Calculated properties

## gas-phase reaction C6H5NH2 + SiH(OSiH3)3 → H2 + Si(OSiH3)3(NHC6H5), second reactant: a molecular model of a hydride; surface modeled: silica
r2SCAN-D4//ωB97X-D3(BJ) results
remark: not checked against measurements
activation enthalpy at 298 K (from separated reactants, singlet path): 134.8 kJ/mol

## Mo(CO)₅ + SiH₂Cl₂ → MoH(SiHCl₂)(CO)₅ (gas phase, oxidative addition)
ωB97M-V//ωB97X-D3(BJ) (ωB97X-V for some structures) results
remark: this method missed its lab check on activation energies
activation enthalpy at 298 K (from separated reactants, singlet path): -79.3 kJ/mol

## the gas-phase reaction P(NMe2)3 + NH3 → P(NH2)(NMe2)2 + HNMe2
r2SCAN-D4//PBE0-D3(BJ) results
remark: not checked against measurements; the barrier from the reactants' complex may be much higher
activation enthalpy at 298 K (one step, from separated reactants): 170.2 kJ/mol

## gas-phase abstraction MoH2Cp2 + CH3 → MoHCp2 + CH4
r2SCAN-D4//ωB97X-D3(BJ) results
remark: the same calculation in ωB97M-V missed its lab check on activation energies
activation enthalpy at 298 K (from separated reactants, doublet path): 0.6 kJ/mol

## ligand-exchange pathway from TiBr₄ + SiH₂Cl₂ to TiBr₃Cl + SiH₂BrCl in the gas phase
ωB97M-V//ωB97X-D3(BJ) results
remark: not checked against measurements
activation enthalpy at 298 K (from separated reactants, singlet path): 104.1 kJ/mol

## gas-phase reaction TaI₅ + HCl → TaClI₄ + HI
PBE0-D3(BJ)//ωB97X-D3(BJ) results
remark: the same calculation in ωB97M-V missed its lab check on activation energies
activation enthalpy at 298 K (from separated reactants, singlet path): 5.2 kJ/mol

## gas-phase reaction Ru(iPr-amd)2 + H2O → Ru(OH)(iPr-amd) + HiPr-amd, iPr-amd: N,N'-diisopropylacetamidinato
r2SCAN-D4//PBE0-D3(BJ) results
remark: not checked against measurements; the saddle lies below the separated products; the barrier from the reactants' complex may be much higher
activation enthalpy at 298 K (one step, from separated reactants): -12.9 kJ/mol

## the gas-phase reaction RuCl3 + H2 → RuHCl2 + HCl
r2SCAN-D4//PBE0-D3(BJ) results
remark: not checked against measurements; the saddle lies below the separated products; oxidative addition wasn't searched
activation enthalpy at 298 K (one step, from separated reactants): 29.8 kJ/mol

## gas-phase abstraction reaction of H atoms with MoF₅ to give MoF₄ and HF
PBE0-D3(BJ)//ωB97X-D3(BJ) results
remark: the same calculation in ωB97M-V missed its lab check on activation energies
activation enthalpy at 298 K (from separated reactants, triplet path): 27.6 kJ/mol

## gas-phase protolysis MoH2Cp2 + CH3OH → MoH2(CH3O)Cp + CpH
PBE0-D3(BJ)//ωB97X-D3(BJ) results
remark: the same calculation in ωB97M-V missed its lab check on activation energies
activation enthalpy at 298 K (from separated reactants, singlet path): 153.4 kJ/mol

## gas-phase reaction Nb(OEt)5 → Nb(OH)(OEt)4 + C2H4
r2SCAN-D4//PBE0-D3(BJ) results
remark: not checked against measurements
activation enthalpy at 298 K (one step): 243.3 kJ/mol

## gas-phase reaction Hf(CH3O)(MeCp)2(CH3) + C6H5OH → Hf(OC6H5)(MeCp)2(CH3) + CH3OH, second reactant: a molecular model of a phenolic hydroxyl; surface modeled: an oxidised carbon mask, or a resist
PBE0-D3(BJ)//ωB97X-D3(BJ) results
remark: not checked against measurements
activation enthalpy at 298 K (from separated reactants, singlet path): -8.9 kJ/mol

## the gas-phase reaction SiMe2(NMe2)2 → SiHMe2(NMe2) + MeN=CH2
ωB97M-V//PBE0-D3(BJ) results
remark: not checked against measurements
activation enthalpy at 298 K (one step): 327.8 kJ/mol
Gibbs energy of activation at 298 K and 1 bar (one step): 331 kJ/mol
Gibbs energy of activation at 500 K and 1 bar (one step): 332 kJ/mol
Gibbs energy of activation at 700 K and 1 bar (one step): 333 kJ/mol

## gas-phase reaction Ge(NEtMe)2 → Ge(NHMe)(NEtMe) + C2H4
CCSD(T)//PBE0-D3(BJ) results
remark: not checked against measurements
activation enthalpy at 298 K (one step): 280.7 kJ/mol

## gas-phase protolysis Si(CH3)3(N(CH3)2) + HCl → SiCl(CH3)2(N(CH3)2) + CH4
CCSD(T)//ωB97X-D3(BJ) results
remark: the same calculation in ωB97M-V missed its lab check on activation energies
activation enthalpy at 298 K (from separated reactants, singlet path): 133.4 kJ/mol

## the gas-phase protolysis NbCl5 + HN(CH3)2 → Nb(N(CH3)2)Cl4 + HCl
PBE0-D3(BJ)//ωB97X-D3(BJ) results
remark: the same calculation in ωB97M-V missed its lab check on activation energies
activation enthalpy at 298 K (from separated reactants, singlet path): 28.5 kJ/mol

## gas-phase reaction Si(vinyl)Cl3 → SiHCl3 + C2H2
ωB97M(2)//PBE0-D3(BJ) results
remark: not checked against measurements
activation enthalpy at 298 K (one step): 383.1 kJ/mol

## gas-phase reaction SiH2I2 + H2O → SiH2I(OH) + HI
CCSD(T)//PBE0-D3(BJ) results
remark: not checked against measurements; the barrier from the reactants' complex may be much higher
activation enthalpy at 298 K (one step, from separated reactants): 49.9 kJ/mol

## gas-phase reaction CH3CH2SH + cyclo[NHSiH2NHSiH2] → CH3CH2SSiH2NHSiH2NH2, second reactant: a molecular model of a silazane ring of two Si; surface modeled: silicon nitride
CCSD(T)//ωB97X-D3(BJ) results
remark: not checked against measurements; a structure keeps a stray imaginary mode
activation enthalpy at 298 K (from separated reactants, singlet path): 95.1 kJ/mol

## gas-phase abstraction Pt(CH3)2(cod) + H → Pt(cyclo[CH2CH2CHCHCH2CHCHCH])(CH3)2 + H2, cod: 1,5-cyclooctadiene
PW6B95-D3(BJ)//ωB97X-D3(BJ) results
remark: the same calculation in ωB97M-V missed its lab check on activation energies
activation enthalpy at 298 K (from separated reactants, doublet path): 7.3 kJ/mol

## gas-phase reaction RuCp2 + Si(OH)4 → Ru(OSi(OH)3)Cp + CpH, second reactant: a molecular model of a silanol, in a model with no Si-H; surface modeled: silica
ωB97M-V//ωB97X-D3(BJ) results
remark: not checked against measurements; the saddle lies below the separated products
activation enthalpy at 298 K (from separated reactants, singlet path): 190.0 kJ/mol

## gas-phase reaction SiH3(NMe2) + H2O → SiH2(NMe2)(OH) + H2
CCSD(T)//PBE0-D3(BJ) results
remark: not checked against measurements; the barrier from the reactants' complex may be much higher
activation enthalpy at 298 K (one step, from separated reactants): 133.9 kJ/mol

## gas-phase protolysis Ti(N(CH3)2)4 + N2H4 → Ti(N(CH3)2)3(NH2NH) + HN(CH3)2
r2SCAN-D4//ωB97X-D3(BJ) results
remark: the same calculation in ωB97M-V missed its lab check on activation energies
activation enthalpy at 298 K (from separated reactants, singlet path): 19.0 kJ/mol

## CuI + HCl → CuHClI (gas phase, oxidative addition)
PW6B95-D3(BJ)//ωB97X-D3(BJ) results
remark: the same calculation in ωB97M-V missed its lab check on activation energies
activation enthalpy at 298 K (from separated reactants, triplet path): 229.4 kJ/mol

## protolytic cleavage of a ligand from MoCl₄ by HN(CH₃)₂ yielding Mo(N(CH₃)₂)Cl₃ and HCl in the gas phase
ωB97M-V//ωB97X-D3(BJ) results
remark: this method missed its lab check on activation energies
activation enthalpy at 298 K (from separated reactants, triplet path): 27.0 kJ/mol

## gas-phase reaction Co(CH₂CHCH₂)(CO)₃ + HCOOH → Co(HCOO)(CO)₃ + CH₃CHCH₂
PW6B95-D3(BJ)//ωB97X-D3(BJ) results
remark: the same calculation in ωB97M-V missed its lab check on activation energies
activation enthalpy at 298 K (from separated reactants, triplet path): 67.1 kJ/mol

## gas-phase reaction As(OtBu)3 + NH3 → As(NH2)(OtBu)2 + tBuOH
ωB97M-V//PBE0-D3(BJ) results
remark: not checked against measurements; the barrier from the reactants' complex may be much higher
activation enthalpy at 298 K (one step, from separated reactants): 152.8 kJ/mol
Gibbs energy of activation at 298 K and 1 bar (one step, from separated reactants): 202 kJ/mol
Gibbs energy of activation at 500 K and 1 bar (one step, from separated reactants): 234 kJ/mol
Gibbs energy of activation at 700 K and 1 bar (one step, from separated reactants): 266 kJ/mol

## gas-phase reaction Ta(O)Et3 → Ta(O)HEt2 + C2H4
ωB97M-V results
remark: not checked against measurements; the saddle lies below the separated products
activation enthalpy at 298 K (one step): 116.4 kJ/mol
Gibbs energy of activation at 298 K and 1 bar (one step): 131 kJ/mol
Gibbs energy of activation at 500 K and 1 bar (one step): 138 kJ/mol
Gibbs energy of activation at 700 K and 1 bar (one step): 144 kJ/mol
activation entropy at 298 K and 1 bar (one step): -49 J/(mol K)

## the gas-phase abstraction Rh(EtCp)(chd) + H → Rh(cyclo[C(CH2CH2)CHCHCHCH])(chd) + H2, chd: 1,3-cyclohexadiene
ωB97M-V//ωB97X-D3(BJ) results
remark: this method missed its lab check on activation energies
activation enthalpy at 298 K (from separated reactants, doublet path): 38.6 kJ/mol

## gas-phase reaction SiBr₄ + HCl → SiBr₃Cl + HBr
PW6B95-D3(BJ)//ωB97X-D3(BJ) results
remark: the same calculation in ωB97M-V missed its lab check on activation energies
activation enthalpy at 298 K (from separated reactants, singlet path): 155.7 kJ/mol

## gas-phase reaction H2O + Si(NH2)(OSiH3)3 → NH3 + Si(OH)(OSiH3)3, second reactant: a molecular model of an amino group on oxide; surface modeled: silicon oxynitride
r2SCAN-D4//ωB97X-D3(BJ) results
remark: not checked against measurements
activation enthalpy at 298 K (from separated reactants, singlet path): 76.6 kJ/mol

## gas-phase reaction SbEt3 + HF → SbEt2F + C2H6
r2SCAN-D4//PBE0-D3(BJ) results
remark: not checked against measurements; the barrier from the reactants' complex may be much higher
activation enthalpy at 298 K (one step, from separated reactants): 105.2 kJ/mol